Computed values

formula & symmetry & method & formation energy [eV per atom] \\
\hline
neodymium carbodiimide & C2/m & r2SCAN+rVV10 & -0.92 \\